Calculated properties

amorphous InGaZnO4, H atom (neighbours Ga at 1.69 Å (which has 4 O), In at 1.98 Å (4 O); nearest O at 2.40 and 2.48 Å) at an O vacancy holding one H (charge -1; as H on metal; the missing O was bonded to 1 In, 1 Ga and 1 Zn; nearest metals Ga at 1.7 Å, Zn at 1.7 Å, In at 2.4 Å, Ga at 2.6 Å and In at 2.9 Å)
functional: LAK on r2SCAN geometries
remark: such values missed their lab check, which had only other elements; a learned potential made the glass; it may ionize in a larger cell; metals trap two of the electrons, and in HSE06 such forms are almost never as stable as charge +1
NQCC C_Q for ²H: 0.074 MHz
quadrupolar asymmetry parameter η$_{Q}$: 0.17

amorphous mixed oxide of indium, gallium and zinc in the atomic proportions 2:1:1, H atom (neighbours Zn at 1.80 Å (which has 4 O), In at 1.98 Å (5 O), Zn at 2.07 Å (4 O), Zn at 2.17 Å (3 O); nearest O at 2.40 and 2.47 Å) at an O vacancy holding one H (charge -1; as H on metal; the missing O was bonded to 1 Ga and 2 Zn; nearest metals Zn at 1.6 Å, Ga at 1.6 Å, Zn at 2.6 Å, Zn at 2.7 Å and Zn at 3.4 Å)
functional: LAK on r2SCAN geometries
remark: such values missed their lab check, which had only other elements; a learned potential made the glass; it may ionize in a larger cell; metals trap two of the electrons, and in HSE06 such forms are almost never as stable as charge +1
NQCC C_Q for ²H: -0.026 MHz
quadrupolar asymmetry parameter η$_{Q}$: 0.11

amorphous indium-zinc oxide (1:1 In:Zn), H atom (of a hydroxyl; nearest O at 0.985 and 1.91 Å; its O has In at 2.17 Å (which has 5 O), Zn at 2.18 Å (5 O), In at 2.36 Å (5 O)) at interstitial H (charge -1; as a hydroxyl; nearest metals Zn at 2.5 Å, Zn at 2.5 Å, In at 2.6 Å, In at 2.9 Å and In at 3.1 Å)
functional: LAK on r2SCAN geometries
remark: such values missed their lab check, which had only other elements; a learned potential made the glass; it may ionize in a larger cell; metals trap two of the electrons, and in HSE06 such forms are almost never as stable as charge +1; includes a lasting rearrangement of the glass
NQCC C_Q for ²H: 0.238 MHz
quadrupolar asymmetry parameter η$_{Q}$: 0.03

amorphous indium-gallium oxide (1:2 In:Ga), H atom (of a hydroxyl; nearest O at 0.979 and 1.85 Å; its O has In at 2.17 Å (which has 5 O), In at 2.19 Å (6 O)) at an O vacancy holding two H (charge +2; as one H on metal and a hydroxyl; the missing O was bonded to 2 Ga; nearest metals Ga at 1.8 Å, Ga at 2.0 Å, Ga at 2.7 Å, In at 3.3 Å and In at 3.5 Å)
functional: HSE06 on r2SCAN geometries
remark: such values missed their lab check, which had only other elements; a learned potential made the glass
NQCC C_Q for ²H: 0.252 MHz
quadrupolar asymmetry parameter η$_{Q}$: 0.06

amorphous In-Ga-Zn oxide (In:Ga:Zn = 3:1:1), H atom (neighbours Zn at 1.62 Å (which has 3 O), In at 2.00 Å (5 O); nearest O at 2.52 and 2.53 Å) at an O vacancy with one H 3.9 Å away (charge -1; as H on metal; the missing O was bonded to 2 In and 1 Zn; the metals nearest to the vacant site are Ga at 1.1 Å, Zn at 1.8 Å, Zn at 2.0 Å, In at 3.3 Å and Zn at 3.4 Å)
functional: LAK on r2SCAN geometries
remark: such values missed their lab check, which had only other elements; a learned potential made the glass; it may ionize in a larger cell; metals trap two of the electrons, and in HSE06 such forms are almost never as stable as charge +1
NQCC C_Q for ²H: 0.057 MHz
quadrupolar asymmetry parameter η$_{Q}$: 0.40

amorphous mixed oxide of indium, gallium and zinc in the atomic proportions 1:4:1, H atom (neighbours Ga at 1.70 Å (which has 4 O), Ga at 1.75 Å (4 O); nearest O at 2.42 and 2.43 Å) at interstitial H (charge -1; as H on metal; nearest metals Ga at 1.7 Å, Ga at 1.8 Å, Ga at 2.7 Å, Ga at 2.9 Å and Zn at 3.2 Å)
functional: LAK on r2SCAN geometries
remark: such values missed their lab check, which had only other elements; a learned potential made the glass; usually not the lowest form at this charge
NQCC C_Q for ²H: 0.087 MHz
quadrupolar asymmetry parameter η$_{Q}$: 0.11

amorphous mixed oxide of indium, gallium and zinc in the atomic proportions 1:3:2, H atom (neighbours Zn at 1.62 Å (which has 3 O), Ga at 1.84 Å (3 O); nearest O at 2.48 and 2.67 Å) at an O vacancy holding one H (charge -1; as H on metal; the missing O was bonded to 2 Ga and 1 Zn; nearest metals Ga at 1.5 Å, Ga at 1.7 Å, Zn at 2.3 Å, Ga at 3.2 Å and Ga at 3.3 Å)
functional: DFT-r2SCAN
remark: such values missed their lab check, which had only other elements; a learned potential made the glass; metals trap two of the electrons, and in HSE06 such forms are almost never as stable as charge +1
NQCC C_Q for ²H: 0.070 MHz
quadrupolar asymmetry parameter η$_{Q}$: 0.21

amorphous mixed oxide of indium, gallium and zinc in the atomic proportions 10:1:1, H atom (neighbours In at 1.87 Å (which has 4 O), In at 1.87 Å (5 O); nearest O at 2.61 and 2.71 Å) at an O vacancy holding two H (charge 0; as two H on metals; the missing O was bonded to 2 In and 1 Ga; nearest metals In at 1.8 Å, In at 2.1 Å, Ga at 2.9 Å, In at 3.2 Å and In at 3.5 Å)
functional: HSE06 on r2SCAN geometries
remark: such values missed their lab check, which had only other elements; a learned potential made the glass
NQCC C_Q for ²H: 0.074 MHz
quadrupolar asymmetry parameter η$_{Q}$: 0.08

amorphous indium-gallium oxide (1:5 In:Ga), H atom (of a hydroxyl; nearest O at 1.002 and 1.62 Å; its O has Ga at 1.84 Å (which has 4 O), Ga at 1.95 Å (4 O)) at an O vacancy holding two H (charge +2; as one H on metal and a hydroxyl; the missing O was bonded to 3 Ga; nearest metals Ga at 1.8 Å, Ga at 2.1 Å, Ga at 2.1 Å, Ga at 3.1 Å and Ga at 3.6 Å)
functional: LAK on r2SCAN geometries
remark: such values missed their lab check, which had only other elements; a learned potential made the glass
NQCC C_Q for ²H: 0.181 MHz
quadrupolar asymmetry parameter η$_{Q}$: 0.12

amorphous mixed oxide of indium, gallium and zinc in the atomic proportions 1:1:2, H atom (of a hydroxyl; nearest O at 0.982 and 1.79 Å; its O has Zn at 1.97 Å (which has 4 O), Zn at 2.00 Å (4 O), Zn at 2.38 Å (4 O)) at interstitial H (charge +1; as a hydroxyl; nearest metals Zn at 2.3 Å, Zn at 2.4 Å, Ga at 2.8 Å, Zn at 3.1 Å and Ga at 3.2 Å)
functional: LAK on r2SCAN geometries
remark: such values missed their lab check, which had only other elements; a learned potential made the glass
NQCC C_Q for ²H: 0.245 MHz
quadrupolar asymmetry parameter η$_{Q}$: 0.11

amorphous gallium-zinc oxide (1:5 Ga:Zn), H atom (of a hydroxyl; nearest O at 1.002 and 1.68 Å; its O has Zn at 2.01 Å (which has 4 O), Zn at 2.05 Å (4 O), Zn at 2.16 Å (4 O)) at interstitial H (charge +1; as a hydroxyl; nearest metals Zn at 2.3 Å, Zn at 2.3 Å, Zn at 2.4 Å, Zn at 2.6 Å and Zn at 2.9 Å)
functional: HSE06 on r2SCAN geometries
remark: such values missed their lab check, which had only other elements; a learned potential made the glass
NQCC C_Q for ²H: 0.187 MHz
quadrupolar asymmetry parameter η$_{Q}$: 0.01

amorphous Ga-Zn oxide (Ga:Zn = 1:2), H atom (of a hydroxyl; nearest O at 0.974 and 2.22 Å; its O has Ga at 1.87 Å (which has 4 O), Zn at 2.08 Å (4 O), Zn at 2.20 Å (4 O)) at interstitial H (charge +1; as a hydroxyl; nearest metals Zn at 2.5 Å, Ga at 2.5 Å, Zn at 2.6 Å, Zn at 2.9 Å and Zn at 3.1 Å)
functional: HSE06 on r2SCAN geometries
remark: such values missed their lab check, which had only other elements; a learned potential made the glass
NQCC C_Q for ²H: 0.276 MHz
quadrupolar asymmetry parameter η$_{Q}$: 0.01

amorphous mixed oxide of indium, gallium and zinc in the atomic proportions 1:3:6, H atom (neighbours Ga at 1.60 Å (which has 4 O), Zn at 1.84 Å (4 O); nearest O at 2.32 and 2.49 Å) at an O vacancy with one H 3.7 Å away (charge -1; as H on metal; the missing O was bonded to 1 Ga and 3 Zn; the metals nearest to the vacant site are Ga at 1.3 Å, Ga at 1.7 Å, Zn at 2.3 Å, Zn at 3.3 Å and Zn at 3.4 Å)
functional: HSE06 on r2SCAN geometries
remark: such values missed their lab check, which had only other elements; a learned potential made the glass; metals trap two of the electrons, and in HSE06 such forms are almost never as stable as charge +1
NQCC C_Q for ²H: 0.059 MHz
quadrupolar asymmetry parameter η$_{Q}$: 0.58

amorphous gallium-zinc oxide (2:1 Ga:Zn), H atom (of a hydroxyl; nearest O at 0.976 and 2.01 Å; its O has Ga at 2.00 Å (which has 5 O), Ga at 2.14 Å (5 O), Zn at 2.15 Å (4 O)) at interstitial H (charge -1; as a hydroxyl; nearest metals Ga at 2.5 Å, Zn at 2.6 Å, Ga at 2.7 Å, Zn at 2.7 Å and Zn at 2.9 Å)
functional: DFT-r2SCAN
remark: such values missed their lab check, which had only other elements; a learned potential made the glass; metals trap two of the electrons; includes a lasting rearrangement of the glass
NQCC C_Q for ²H: 0.259 MHz
quadrupolar asymmetry parameter η$_{Q}$: 0.02

amorphous indium-gallium oxide (1:1 In:Ga), H atom (of a hydroxyl; nearest O at 0.990 and 1.66 Å; its O has Ga at 1.98 Å (which has 5 O), In at 2.03 Å (4 O)) at interstitial H (charge +1; as a hydroxyl; nearest metals In at 2.4 Å, Ga at 2.4 Å, Ga at 2.5 Å, In at 2.6 Å and In at 3.8 Å)
functional: HSE06 on r2SCAN geometries
remark: such values missed their lab check, which had only other elements; a learned potential made the glass
NQCC C_Q for ²H: 0.211 MHz
quadrupolar asymmetry parameter η$_{Q}$: 0.08

amorphous mixed oxide of indium, gallium and zinc in the atomic proportions 2:1:3, H atom (neighbours Zn at 1.67 Å (which has 4 O), Zn at 1.78 Å (4 O), Zn at 2.18 Å (4 O); nearest O at 2.40 and 2.44 Å) at an O vacancy with one H 2.6 Å away (charge -1; as H on metal; the missing O was bonded to 3 In and 1 Zn; the metals nearest to the vacant site are In at 1.8 Å, Zn at 2.3 Å, In at 2.3 Å, In at 2.6 Å and Zn at 2.8 Å)
functional: LAK on r2SCAN geometries
remark: such values missed their lab check, which had only other elements; a learned potential made the glass; it may ionize in a larger cell; metals trap two of the electrons, and in HSE06 such forms are almost never as stable as charge +1
NQCC C_Q for ²H: 0.046 MHz
quadrupolar asymmetry parameter η$_{Q}$: 0.81

amorphous mixed oxide of indium, gallium and zinc in the atomic proportions 4:1:1, H atom (neighbours In at 1.85 Å (which has 4 O), In at 1.99 Å (4 O), In at 2.35 Å (4 O); nearest O at 2.44 and 2.61 Å) at an O vacancy with one H 2.5 Å away (charge -1; as H on metal; the missing O was bonded to 4 In; the metals nearest to the vacant site are In at 1.9 Å, In at 2.0 Å, In at 2.0 Å, In at 2.4 Å and In at 3.7 Å)
functional: LAK on r2SCAN geometries
remark: such values missed their lab check, which had only other elements; a learned potential made the glass; the structure isn't a minimum in HSE06; it may ionize in a larger cell; metals trap two of the electrons, and in HSE06 such forms are almost never as stable as charge +1; includes a lasting rearrangement of the glass
NQCC C_Q for ²H: 0.060 MHz
quadrupolar asymmetry parameter η$_{Q}$: 0.36

amorphous indium-gallium oxide (3:1 In:Ga), H atom (of a hydroxyl; nearest O at 1.028 and 1.59 Å; its O has In at 2.15 Å (which has 3 O), In at 2.20 Å (6 O)) at interstitial H (charge -1; as a hydroxyl; nearest metals In at 2.6 Å, In at 2.6 Å, In at 2.9 Å, In at 3.2 Å and In at 3.5 Å)
functional: LAK on r2SCAN geometries
remark: such values missed their lab check, which had only other elements; a learned potential made the glass; metals trap two of the electrons, and in HSE06 such forms are almost never as stable as charge +1
NQCC C_Q for ²H: 0.140 MHz
quadrupolar asymmetry parameter η$_{Q}$: 0.20

amorphous Ga-Zn oxide (Ga:Zn = 1:1), H atom (of a hydroxyl; nearest O at 0.961 and 2.33 Å; its O has Ga at 1.87 Å (which has 4 O), Zn at 2.10 Å (4 O)) at interstitial H (charge -1; as a hydroxyl; nearest metals Ga at 2.4 Å, Ga at 2.6 Å, Zn at 2.7 Å, Ga at 2.8 Å and Ga at 2.8 Å)
functional: DFT-r2SCAN
remark: such values missed their lab check, which had only other elements; a learned potential made the glass; metals trap two of the electrons
NQCC C_Q for ²H: 0.313 MHz
quadrupolar asymmetry parameter η$_{Q}$: 0.03

amorphous indium-zinc oxide (1:2 In:Zn), H atom (neighbours In at 1.87 Å (which has 4 O), Zn at 1.91 Å (4 O); nearest O at 2.62 and 2.74 Å) at an O vacancy holding two H (charge +2; as one H on metal and a hydroxyl; the missing O was bonded to 2 In and 2 Zn; nearest metals In at 2.1 Å, Zn at 2.1 Å, Zn at 2.4 Å, In at 2.8 Å and Zn at 3.0 Å)
functional: HSE06 on r2SCAN geometries
remark: such values missed their lab check, which had only other elements; a learned potential made the glass
NQCC C_Q for ²H: 0.049 MHz
quadrupolar asymmetry parameter η$_{Q}$: 0.13

amorphous mixed oxide of indium, gallium and zinc in the atomic proportions 5:1:6, H atom (neighbours In at 1.83 Å (which has 5 O); nearest O at 2.46 and 2.52 Å) at interstitial H (charge -1; as H on metal; nearest metals In at 1.8 Å, Ga at 2.2 Å, Zn at 2.6 Å, Zn at 2.7 Å and Ga at 2.9 Å)
functional: HSE06 on r2SCAN geometries
remark: such values missed their lab check, which had only other elements; a learned potential made the glass; usually not the lowest form at this charge
NQCC C_Q for ²H: 0.039 MHz
quadrupolar asymmetry parameter η$_{Q}$: 0.25

amorphous In2O3, H atom (neighbours In at 1.88 Å (which has 4 O); nearest O at 2.59 and 2.74 Å) at interstitial H (charge -1; as H on metal; nearest metals In at 1.9 Å, In at 2.7 Å, In at 2.9 Å, In at 3.1 Å and In at 3.2 Å)
functional: LAK on r2SCAN geometries
remark: such values missed their lab check, which had only other elements; a learned potential made the glass; usually not the lowest form at this charge
NQCC C_Q for ²H: 0.036 MHz
quadrupolar asymmetry parameter η$_{Q}$: 0.22

amorphous mixed oxide of indium, gallium and zinc in the atomic proportions 3:1:2, H atom (of a hydroxyl; nearest O at 0.968 and 2.30 Å; its O has Zn at 1.89 Å (which has 4 O), Zn at 1.97 Å (5 O)) at interstitial H (charge -1; as a hydroxyl; nearest metals Zn at 2.4 Å, Zn at 2.5 Å, Ga at 2.9 Å, Ga at 3.2 Å and In at 3.3 Å)
functional: HSE06 on r2SCAN geometries
remark: such values missed their lab check, which had only other elements; a learned potential made the glass; it may ionize in a larger cell; metals trap two of the electrons, and in HSE06 such forms are almost never as stable as charge +1; includes a lasting rearrangement of the glass
NQCC C_Q for ²H: 0.295 MHz
quadrupolar asymmetry parameter η$_{Q}$: 0.06

amorphous indium-gallium oxide (2:1 In:Ga), H atom (of a hydroxyl; nearest O at 1.011 and 1.57 Å; its O has Ga at 1.93 Å (which has 6 O), In at 2.08 Å (5 O)) at an O vacancy holding two H (charge +2; as one H on metal and a hydroxyl; the missing O was bonded to 2 In and 2 Ga; nearest metals Ga at 1.8 Å, Ga at 1.9 Å, In at 2.7 Å, In at 3.2 Å and Ga at 3.5 Å)
functional: HSE06 on r2SCAN geometries
remark: such values missed their lab check, which had only other elements; a learned potential made the glass; includes a lasting rearrangement of the glass
NQCC C_Q for ²H: 0.165 MHz
quadrupolar asymmetry parameter η$_{Q}$: 0.09

amorphous indium-zinc oxide (5:1 In:Zn), H atom (of a hydroxyl; nearest O at 0.974 and 1.77 Å; its O has Zn at 1.97 Å (which has 5 O), In at 2.18 Å (5 O)) at interstitial H (charge -1; as a hydroxyl; nearest metals Zn at 2.5 Å, In at 2.6 Å, In at 2.6 Å, In at 2.7 Å and In at 3.1 Å)
functional: HSE06 on r2SCAN geometries
remark: such values missed their lab check, which had only other elements; a learned potential made the glass; it may ionize in a larger cell; metals trap two of the electrons, and in HSE06 such forms are almost never as stable as charge +1; includes a lasting rearrangement of the glass
NQCC C_Q for ²H: 0.258 MHz
quadrupolar asymmetry parameter η$_{Q}$: 0.11

amorphous indium-zinc oxide (2:1 In:Zn), H atom (neighbours In at 1.87 Å (which has 3 O), In at 2.28 Å (5 O), In at 2.43 Å (5 O); nearest O at 2.59 and 2.70 Å) at an O vacancy holding two H (charge 0; as two H on metals; the missing O was bonded to 4 In; nearest metals In at 1.7 Å, In at 2.4 Å, In at 2.4 Å, In at 2.8 Å and Zn at 3.7 Å)
functional: HSE06 on r2SCAN geometries
remark: such values missed their lab check, which had only other elements; a learned potential made the glass; includes a lasting rearrangement of the glass
NQCC C_Q for ²H: 0.040 MHz
quadrupolar asymmetry parameter η$_{Q}$: 0.15

amorphous In-Ga-Zn oxide (In:Ga:Zn = 1:2:1), H atom (of a hydroxyl; nearest O at 0.974 and 1.70 Å; its O has Zn at 1.98 Å (which has 4 O), Zn at 2.07 Å (4 O)) at interstitial H (charge -1; as a hydroxyl; nearest metals Zn at 2.5 Å, Zn at 2.5 Å, Ga at 2.6 Å, Ga at 2.6 Å and Ga at 2.9 Å)
functional: LAK on r2SCAN geometries
remark: such values missed their lab check, which had only other elements; a learned potential made the glass; metals trap two of the electrons, and in HSE06 such forms are almost never as stable as charge +1; includes a lasting rearrangement of the glass
NQCC C_Q for ²H: 0.255 MHz
quadrupolar asymmetry parameter η$_{Q}$: 0.04